Simulation summary

Task: estimate the rev-vdW-DF2 result for the transition state for O diffusion into Cu(111) (2.0 O/nm², most stable surface site ↔ most stable subsurface site within the top 2.15 Å).
Answer: vertical position of O above the clean surface's outermost atoms -0.16 Å, O–Cu nearest-neighbour distance 1.82 Å and partial charge on O from Bader analysis -1.03 e

Q: What does r2SCAN on r2SCAN+rVV10 geometries give for a polar o-phase (Pca21) HfO$_{2}$ (001) film with 6 layers of metal ions and vacuum on both sides (1 × (2 Cl in place of one O) on each side of the 26 Å² cell, polar c-axis, sides named by the as-cut polarization direction) (remark: not checked against measurements; the film left that phase as it relaxed, and what it became depends on the search)?
A: The surface excess energy per unit area, averaged over the top and bottom surfaces and referenced to the crystal and free HCl and H$_{2}$O at 0 K is 1.193 J m-2, the energy with respect to the bulk monoclinic (P21/c) phase and isolated HCl and H$_{2}$O molecules at 0 K is 386.8 meV per cation and the electron potential energy in vacuum outside the positive polar surface minus that outside the negative one is -0.11 eV.

Q: What does HSE06 on r2SCAN geometries give for a Zn atom (bonded to 5 O; 2.99 Å from the defect) at an O vacancy (charge +2; the missing O was bonded to 2 Ga and 2 Zn; nearest metals Ga at 2.5 Å, Zn at 2.6 Å, Zn at 3.0 Å, Ga at 3.1 Å and Zn at 3.1 Å) in amorphous Ga-Zn oxide (Ga:Zn = 1:1) (remark: such values missed their lab check; a learned potential made the glass)?
A: The nuclear quadrupole coupling constant C_Q of ⁶⁷Zn is -15.3 MHz.

Q: What does PBEsol + transition-state theory with r2SCAN vibrations give for RhSi (rhodium silicide) (Pnma, orthorhombic) (Si excess of 0.2 at.%) (remark: the same calculation in r2SCAN missed its lab check on diffusion in compounds; a lower path may exist)?
A: The diffusion activation energy Q of Rh along [100] for net transport, not tracer diffusion, at 300 °C is 3.31 eV, the log10 of the mass-transport (non-tracer) diffusion coefficient of Rh along the a axis in cm²/s at 100 °C is -46.8, the log10 of the mass-transport (non-tracer) diffusion coefficient of Rh along the a axis in cm²/s at 300 °C is -31.8 and the log10 of the mass-transport (non-tracer) diffusion coefficient of Rh along the a axis in cm²/s at 400 °C is -27.4.

Task: estimate the DFT-LDA result for polar orthorhombic (Pca21) Hf0.5Zr0.5O2 with Ba on 9.38% of the cation sites and compensating vacancies on 4.69% of the O sites (stress-free, one quasi-random Zr15Hf14Ba3O61 cell) (remark: not checked against measurements; a more distorted form of the stress-free polar phase is lower).
Answer: mean electronic dielectric constant 5.22

Task: estimate the HSE06 (partly with r2SCAN force constants) + T-matrix and Boltzmann transport result for the point defect Mg$_{C}$ in 4H-silicon carbide (P6$_{3}$mc, hexagonal) (4H structure, C(k) site, net charge +2, spin 2S = 2, Mg off-center after relaxation, free-carrier scattering omitted, 1E20 defects/cc, isotropic average) (remark: the same calculation in r2SCAN missed its lab check on dopants that give free carriers; leaves out scattering by the defect's spin or reorientation; may not be converged in the phonon mesh; from a small supercell, whose images affect the defect strongly).
Answer: κ$_{lat}$ at room temperature with the defects modeled as pure mass disorder 426 W m-1 K-1

Q: What does one-shot HSE06 on r2SCAN+rVV10 orbitals and geometries give for a free-standing (110) film of 8 cation layers cut from monoclinic (P21/c) Hf0.5Zr0.5O2 (Hf and Zr in alternate planes, bare) (remark: this method missed its lab check; the k-mesh can miss a band edge)?
A: The ionisation energy from the bulk band edge (face with the higher vacuum level) is 6.89 eV and the ionization energy from the bulk VBM at the surface with the lower vacuum level is 6.84 eV.

Q: What does rev-vdW-DF2 give for the reaction AlI3* + ScI3* → AlI4* + ScI2* on Al/Sc-terminated Al3Sc(111) (remark: this method puts whole depositions too far uphill)?
A: The reaction energy E$_{rxn}$, non-interacting separate adsorbates is 1.68 eV.

Task: estimate the RPBE//rev-vdW-DF2 result for the reaction Ru(CH2CHCHCH2)* → Ru(CH2CHCHCH)* + H* on Ru(10-15) (remark: this method puts whole depositions too far uphill).
Answer: reaction energy E$_{rxn}$, non-interacting separate adsorbates -0.22 eV

Task: estimate the PBE0-D3(BJ)//ωB97X-D3(BJ) result for the gas-phase ion-pair formation e⁻ + Rh(CO)3(NO) → Rh(CO)2(NO)⁻ + CO⁺ + e⁻ (remark: not checked against measurements; the double hybrid and the other functionals disagree).
Answer: 0 K thermochemical limit for the reaction 13.00 eV

Task: estimate the PBE0-D3(BJ)//ωB97X-D3(BJ) result for the gas-phase ion-pair formation e⁻ + HfCpCl2 → HfCpCl⁺ + Cl⁻ + e⁻ (remark: not checked against measurements).
Answer: 0 K thermochemical limit for the reaction 8.15 eV

Task: estimate the RPBE result for C at the Rh/β-Si$_{3}$N$_{4}$ coincidence phase boundary, (111) plane of Rh against (0001) plane of β-Si$_{3}$N$_{4}$ (A = 1.56 nm² per solute, coincidence lattice of 25:3 surface meshes, azimuthal rotation 30°, Si$_{3}$N$_{4}$ strained by 2% and 2%) (remark: not checked against measurements; an idealized interface, with no sites tried inside the Si3N4).
Answer: segregation energy at the most stable site, relative to an interstitial site in bulk Rh (negative = favorable segregation) -0.86 eV

Task: estimate the r2SCAN meta-GGA result for silver at the coincidence-lattice interface of copper (111) with the titanium-terminated (111) face of TiN (most compressed Cu site, solute density 1/0.66 nm⁻², coincidence cell 4:3, twist 30°, ε(TiN) = -2.4%, -2.4%) (remark: not checked against measurements; an idealized interface, with no sites tried inside the TiN).
Answer: solute segregation energy, referenced to a substitutional site in bulk Cu (negative values favour segregation) 0.00 eV

Q: What does r2SCAN + spin-orbit coupling give for B2 MgAu (Pm-3m) (remark: not checked against measurements)?
A: The ρ₀λ product (constant mean free path approximation) is 8.97 ×10⁻¹⁶ Ω m².

Task: estimate the r2SCAN + T-matrix and Boltzmann transport result for the point defect F$_{P}$ in InP (indium(III) phosphide) (defect charge +2, F in a relaxed off-site position, scattering by free carriers excluded, 1e20 defects per cm³) (remark: this method missed its lab check on dopants that give free carriers; the defect's scattering is probably a little low; rough, as a distortion around the defect is nearly unstable).
Answer: mean phonon relaxation rate due to defect scattering at 0.5 THz 0.72 ns⁻¹, mean phonon relaxation rate due to defect scattering at 1 THz 53 ns⁻¹, mean phonon relaxation rate due to defect scattering at 1.5 THz 96 ns⁻¹, mean phonon relaxation rate due to defect scattering at 2 THz 63 ns⁻¹ and mean phonon relaxation rate due to defect scattering at 3 THz 70 ns⁻¹

Q: What does HSE06 hybrid DFT give for interstitial H in amorphous In-Ga-Zn oxide (In:Ga:Zn = 1:4:1) (mean over 8 sites with 1 Ga + 1 Zn around the site) (remark: a learned potential made the glass; not checked against measurements; in r2SCAN it would probably ionise first at some sites)?
A: The lowest single-jump barrier, M–H → M′–H, charge -1 is 1.03 eV.

Task: estimate the optB88-vdW//rev-vdW-DF2 result for the reaction CNH* → NH* + C* on Mo/Si-terminated tetragonal MoSi2(110) (remark: not checked against measurements).
Answer: reaction energy E$_{rxn}$, non-interacting separate adsorbates -1.11 eV

Q: What does GGA-PBEsol give for the Σ21 (111) twist grain boundary in diamond-cubic Si (remark: not checked against measurements)?
A: The E$_{GB}$ is 0.526 J m-2.

Q: What does RPBE + Boltzmann transport give for D022 titanium trialuminide (tetragonal D0_22-ordered, space group I4/mmm (No. 139)) (remark: the same calculation in r2SCAN missed its lab check)?
A: The electron-phonon resistivity at 673 K along [100] is 27.2 μΩ-cm, the electrical resistivity due to phonon scattering at 673 K, current along c is 29.1 μΩ-cm and the direction-averaged phonon-limited resistivity at 673 K is 27.8 μΩ-cm.

Task: estimate the HSE06 + Boltzmann transport with a constant relaxation time result for ReY$_{3}$B$_{7}$ (Cmcm, orthorhombic) (r²SCAN geometry, a < c < b setting) (remark: the same calculation in r2SCAN missed its lab check on Hall coefficients for a constant mean free path; the mean Hall coefficient's sign depends on the scattering that is assumed).
Answer: ordinary low-field Hall coefficient R$_{H}$ for B ∥ a at 295 K (negative for electrons) 8.27 ×10⁻¹⁰ m³/C, ordinary low-field Hall coefficient R$_{H}$ for B ∥ b at 295 K (negative for electrons) 7.85 ×10⁻¹⁰ m³/C, low-field ordinary Hall coefficient R$_{H}$ at 295 K for B ∥ c 17.8 ×10⁻¹⁰ m³/C and low-field ordinary Hall constant at 295 K, averaged over field directions (positive if hole-like) 11.3 ×10⁻¹⁰ m³/C

Task: estimate the r2SCAN-D4//ωB97X-D3(BJ) result for the reactant complex of the gas-phase oxidative addition CoCp(CO) + N2H4 → Co(NH2)2Cp(CO) (triplet electronic state) (remark: not checked against measurements).
Answer: enthalpy relative to the separated reactants at 298 K -61.5 kJ mol⁻¹

Task: estimate the rev-vdW-DF2 result for Ti(N(CH3)2)Cp adsorbed on Si-terminated TiSi(210) (axes b < c < a).
Answer: nearest surface Si distance from adsorbate Ti 2.46 Å, shortest Ti_ads–Ti_surf distance 2.88 Å, nearest surface Ti distance from adsorbate N 2.18 Å, internal Ti-N bond length of the adsorbate 2.13 Å, internal C-N bond length of the adsorbate 1.48 Å and longest Ti-C bond length in the adsorbate 2.39 Å

Q: What does ωB97M-V/SMD//B3LYP-D4 with 12 explicit outer waters give for the aqueous equilibrium [Sb(OH)5(H2O)] ⇌ [Sb(OH)6]⁻ + H⁺ (remark: this method missed its lab check; the method's mean absolute error on like measurements is 1.6 log units)?
A: The acid ionization constant (pK_a) at 25 °C is 3.5 and the standard Gibbs free energy of reaction at 25 °C is 19.9 kJ mol⁻¹.

Task: estimate the r2SCAN meta-GGA result for the (V$_{N}$ + B$_{Si}$) complex in sinoite (disilicon dinitride oxide) (charge 0, C1 symmetry, local vibrational mode: the 2nd highest of 2, mostly of atoms other than the defect's B, in a phonon gap) (remark: its lab check passed, but had no case like this; may lie within the host's longitudinal optical band).
Answer: harmonic vibrational frequency 791 1/cm and harmonic local-mode frequency with boron-10 substituted for the defect's boron-11 atom 795 1/cm

Q: What does r2SCAN+rVV10 with HSE06 band edges give for a vanadium dopant on an In site in InAs (indium(III) arsenide) (μ$_{i}$ = μ$_{i}$(pure element) for every species) (remark: not checked against measurements)?
A: The formation energy with the Fermi level at midgap is 0.61 eV and the lowest-formation-energy charge state at midgap is 0.00 e.

Q: What does ωB97M-V//r2SCAN+rVV10 give for the reaction [C8H17S]* + Mo(CO)6 → [C8H17S]Mo(CO)5* + CO at a full inhibitor layer of 1-octanethiol (bound by OctSH + OH* → C8H17S* + H2O; 4.5 per nm²) on amorphous Al2O3 with 7.2 OH per nm² (1.11 nm² cell) (remark: not checked against measurements; one patch of a glass that a learned potential made; the slab has a lower form)?
A: The ΔE$_{rxn}$ (separated reactants → adsorbed products) is 1.87 eV.

Q: What does r2SCAN on r2SCAN+rVV10 geometries give for a surface Ni atom (bonded to 6 Al and 4 Ni, and to Ga of the adsorbate; 0.2 Å below the adsorbate-free surface's top heavy atom) beside reacted GaCl3 (split into Cl2Ga (on Al and Ni) and Cl (on Al and Ni)) on bare NiAl(110) (coverage 1.08 per nm²) (remark: other products may be lower)?
A: The ground-state partial charge on Ni from Bader analysis is -1.69 e and the QTAIM charge of Ni in the presence of the core hole, including the hole's charge is -0.91 e.

Q: What does r2SCAN+rVV10 give for the reaction Zn(C2H5)2* → Zn vacancy + Zn(C2H5)2(g) at a top Zn atom (originally bonded to 5 F) on (110)-oriented ZnF$_{2}$ surface (surface unit cell of 1.65 nm²) (remark: not checked against measurements; a state may be metastable)?
A: The etch product desorption energy is 0.77 eV.

Q: What does ωB97M(2) with measured sublimation enthalpies and rev-vdW-DF2's formation energy of the solid give for the reaction IrCp(CO)2(g) + Al(CH3)3(g) + H2(g) → IrAl(s) + CpH(g) + 1/3 C2H2(g) + 2 CO(g) + 7/3 CH4(g) (remark: the same calculation in ωB97M-V missed its lab check)?
A: The Δ$_{r}$H(298 K) is -0.65 eV.

Q: What does HSE06 hybrid DFT give for the (H$_{i}$ + P$_{Si}$) complex in β-silicon nitride (charge +1, spin 1/2, about C1 symmetry, nucleus: Si with 4 N at 1.73 to 1.74 Å, 2.66 Å from the atom with the most spin) (remark: this charge is never the stable one)?
A: The Voronoi spin population of the atom is -0.001 electrons, the p-orbital spin population in the atom's PAW sphere is -0.001 electrons and the integrated d spin density inside the atomic PAW sphere is -0.001 electrons.

Task: estimate the HSE06 on r2SCAN geometries result for an O atom (bonded to 2 In and 1 Ga; 2.82 Å from the defect) at interstitial H (charge -1; as a hydroxyl; nearest metals Zn at 2.4 Å, Zn at 2.4 Å, In at 2.6 Å, In at 2.7 Å and In at 2.9 Å) in In-Ga-Zn oxide (amorphous, 3:1:2 metal atomic ratio) (remark: such values missed their lab check; a learned potential made the glass; the structure isn't a minimum in HSE06; it may ionize in a larger cell; metals trap two of the electrons, and in HSE06 such forms are almost never as stable as charge +1; includes a lasting rearrangement of the glass).
Answer: nuclear quadrupole coupling constant C_Q of ¹⁷O 4.45 MHz

Task: estimate the PBE0-D3(BJ)//ωB97X-D3(BJ) result for gaseous MeSO3H (name: methanesulfonic acid) (remark: not checked against measurements).
Answer: EA_ad (anion is a loosely bound fragment complex) -0.01 eV and VDE of the anion (dissociated into weakly bound fragments) 3.81 eV